Crystal, Space group, System, Functional, Remark, Result
PtSnHfSe6, "Cm, #8", "isolated sheet, 1 ML", rVV10, -, formation energy -0.51 eV per atom
Sc2In2GaN5, R-3m, "neutral Sc-on-In antisite, 30-atom cell", r2SCAN, -, calculated widest gap near the Fermi level 2.126 eV; calculated gap between filled and empty levels 2.126 eV
ZrKF5, "Immm, #71", "(001) face, film 13.7 angstroms in thickness", PBEsol, -, ionization energy 9.33 eV
NaCl-type neptunium monoarsenide, -, -, r2SCAN, -, magnetic moment 1.95 μB per atom
PrAu2Si2, I4/mmm, "(100) surface, 4.2 Å film", PBEsol, doubtful, density of states within about 0.2 eV of the Fermi level 1.622 states/eV per atom
InCa3O, "Pm-3m, #221", -, LDA, -, formation energy -1.61 eV per atom
Sn3Ge8Si, Pmm2, "Al substituting for Ge (site 5 of 8), 1 in 16", PBEsol, -, density of states within about 0.4 eV of the Fermi level 0.136 states/eV per atom
BaZnGa, P-6m2, "neutral Ga vacancy, 24-atom cell", r2SCAN, -, density of states within about 0.4 eV of the Fermi level 0.712 states/eV per atom